Simulation summary

monoclinic HfZr₂N₃ (space group C2/m, #12), +4.5% shear strain between [100] and [010]; optB88-vdW; calculated band gap 0.00 eV
orthorhombic TiRu₃O₈ (space group Immm, #71); PBE+D2; near-Fermi-level density of states (DOS, window half-width ≈ 0.4 eV) 0.660 states/eV per atom
rhombohedral In₂PSb (space group R3m, #160), at 8 GPa; LDA; near-Fermi-level density of states (DOS, window half-width ≈ 0.2 eV) 0.031 states/eV per atom
In2PAs (space group P-4m2); PBE+D3; atomic volume 27.4 Å^3/atom